Calculated properties

1. Ru (P6_3/mmc), Mn–Mn solute pair (both atoms on Ru lattice sites), supercell of 96 sites, antiferromagnetically aligned pair, relaxed distance 4.69 Å, unrelaxed 4.69 Å, 2 shared host neighbours: r²SCAN (remark: not checked against measurements; the functionals find different magnetic states; this functional magnetizes the host in some of these cells, perhaps spuriously) energy of another magnetic state above this one (with parallel moments) 0.052 eV